DFT results

formula	system	theory	remark	result
bare TiN(100) surface	C atom (in C2H6N; bonded to 3 H and N; one of 2 alike) of the adsorbed product of the step Hf(NMe2)4 → Hf(NMe2)3* + NMe2*, coverage 0.86 per nm²	r2SCAN ΔSCF on r2SCAN+rVV10 geometries	not checked against measurements; the program warned about the relaxation's electronic state; the product may have lower forms; the hole is probably overscreened in this small cell	core-level C 1s binding-energy shift (relative to C bonded to 3 H and N in gaseous Hf(NMe2)4, a mean over 8 such atoms, after adding the adsorbate-free surface's work function) -2.00 eV; final-state (screening) part of the C 1s shift (relative to C bonded to 3 H and N in gaseous Hf(NMe2)4, a mean over 8 such atoms, after adding the adsorbate-free surface's work function) -1.96 eV
OH-terminated m-HfO2(-111) (terminal OH: 2.3 nm⁻², bridging OH: 2.3 nm⁻²)	C atom (bonded to 3 H and C; 1.6 Å above the adsorbate-free surface's top heavy atom) of intact adsorbed Hf(NEt2)4, coverage 0.57 per nm²	r2SCAN ΔSCF on r2SCAN+rVV10 geometries	not checked against measurements; at best metastable, as a reacted form is lower	core-level C 1s binding-energy shift (relative to C bonded to 3 H and C in gaseous Hf(NEt2)4) -0.25 eV; initial-state part of the C 1s shift (relative to C bonded to 3 H and C in gaseous Hf(NEt2)4) 0.86 eV; final-state (screening) part of the C 1s shift (relative to C bonded to 3 H and C in gaseous Hf(NEt2)4) -1.11 eV
a-SiO2 with CH3 bonded to surface Si at 4.1 groups/nm²	C atom (in a molecule with no bond to the surface; bonded to H and 2 C; one of 5 alike) of intact adsorbed PhSH, coverage 0.69 per nm²	HSE06 ΔSCF on r2SCAN+rVV10 geometries	not checked against measurements; one small patch, and a learned potential made the glass	core-level C 1s binding-energy shift (relative to C bonded to H and 2 C in gaseous PhSH, a mean over 5 such atoms) -1.14 eV
bare β-Si3N4(0001)	C atom (bonded to 3 H and N; C-N 1.45 Å; one of 3 alike) of intact adsorbed Zr(NEtMe)4, coverage 0.67 per nm²	r2SCAN ΔSCF on r2SCAN+rVV10 geometries	not checked against measurements; the surface is metastable, as it has a lower form; partly dissociated, with a bond stretched by over 18%	C 1s CLS relative to gas-phase Zr(NEtMe)4 reference (C bonded to 3 H and N, mean over 4 atoms) 0.43 eV; initial-state part of the C 1s shift (relative to C bonded to 3 H and N in gaseous Zr(NEtMe)4, a mean over 4 such atoms) 1.45 eV; final-state (screening) part of the C 1s shift (relative to C bonded to 3 H and N in gaseous Zr(NEtMe)4, a mean over 4 such atoms) -1.02 eV
Ru(0001), with a quarter layer of O in hcp hollows (2×2)	C atom (bonded to 3 H and C; 2.9 Å above the adsorbate-free surface's top heavy atom; one of 2 alike) of intact adsorbed SiH2(NEt2)2, coverage 0.57 per nm²	r2SCAN ΔSCF on r2SCAN+rVV10 geometries	not checked against measurements; partly dissociated, with a bond stretched by over 18%; at best metastable, as a reacted form is lower; a bond of the surface opens	core-level C 1s binding-energy shift (relative to C bonded to 3 H and C in gaseous SiH2(NEt2)2, after adding the adsorbate-free surface's work function) 0.04 eV; initial-state part of the C 1s shift (relative to C bonded to 3 H and C in gaseous SiH2(NEt2)2, after adding the adsorbate-free surface's work function) 1.66 eV; final-state (screening) part of the C 1s shift (relative to C bonded to 3 H and C in gaseous SiH2(NEt2)2, after adding the adsorbate-free surface's work function) -1.62 eV
monoclinic ZrO2(-111) hydroxylated to 4.5 bridged OH groups/nm²	C atom (bonded to 3 H and N; the higher in binding energy of 2 such) of intact adsorbed 1,3-dimethylimidazol-2-ylidene, coverage 0.75 per nm²	HSE06 ΔSCF on r2SCAN+rVV10 geometries	not checked against measurements; a bond of the surface opens	core-level C 1s binding-energy shift (relative to C bonded to 3 H and N in gaseous IMe) -0.30 eV
SiO2/4H-SiC(11-20)	C atom (bonded to 1 C at 1.51 Å and 3 Si at 1.95 to 1.99 Å; 1.6 Å from the defect's centre; 2.4 Å into the 4H-SiC from the interface) at a Si vacancy (charge +2; 3.8 Å into the 4H-SiC from the interface) in a stack	HSE06 ΔSCF	atoms' shifts narrowly missed their lab check; one small model of the interface; atoms move off their sites	shift in the carbon 1s core-electron binding energy from its mean inside the pristine 4H-SiC 1.93 eV
clean (110) surface of molybdenum	C atom (bonded to H and 2 C, and to Mo of the surface; one of 2 alike) of intact adsorbed CoCp2, coverage 0.89 per nm²	r2SCAN ΔSCF on r2SCAN+rVV10 geometries	not checked against measurements; partly dissociated, with a bond stretched by over 18%	shift in C 1s core ionisation energy (binding energy plus adsorbate-free surface work function) relative to carbon attached to 4 H in CH4 gas -2.56 eV; carbon 1s chemical shift (initial-state part, relative to carbon bonded to 4 H in CH4 vapour, after adding the work function of the surface without adsorbates) 1.75 eV; final-state (FS) term of the C 1s CLS (ref. C bound to 4 H in CH4 gas, adsorbate-free surface WF added) -4.31 eV